First-principles data

Compound  System  Theory  Remark  Result
Na interstitial in a-Ru$_{46}$W$_{28}$N$_{26}$  relaxed from the largest voids, mean over sites  r2SCAN  a learned potential made the glass  QTAIM charge of Na at the saddle point of the hop with the smallest migration barrier 0.79 e; Na Bader volume in the transition state for the lowest-barrier migration hop 6.7 Å^3; local moment on the Na atom at the top of the lowest migration barrier 0 μ_B; nearest-neighbor distance of Na at the saddle point of the lowest-barrier hop 2.15 Å
fluorite calcium fluoride  hydrogen–sodium complex ($\mathrm{H_{i}}$–$\mathrm{Na_{Ca}}$), charge 0, atom: Na with 1 H at 2.18 Å and 8 F at 2.20 to 2.55 Å, part of the defect  r2SCAN  -  Na Bader charge q (ground state) 0.90 e
Na interstitial in a-Ru$_{80}$P$_{20}$  relaxed from the largest voids, mean over sites  r2SCAN  a learned potential made the glass  QTAIM charge of Na at the saddle point of the hop with the smallest migration barrier 0.75 e; Na Bader volume in the transition state for the lowest-barrier migration hop 6.5 Å^3; local moment on the Na atom at the top of the lowest migration barrier 0 μ_B; nearest-neighbor distance of Na at the saddle point of the lowest-barrier hop 2.43 Å